Simulation summary

Compound & Symmetry & System & Functional & Work function φ [eV] \\
\hline
Y2GeSi & P21/m & (20-1) surface & r²SCAN & 3.05 \\
cubic iron indium nitride Fe3InN(310) slab & No. 221 & - & r²SCAN & 4.13 \\
ScTi8O6 & P2/m & (11-3) surface & r²SCAN & 3.40 \\
C54 titanium digermanide(100) slab & No. 70 & - & r²SCAN & 4.61 \\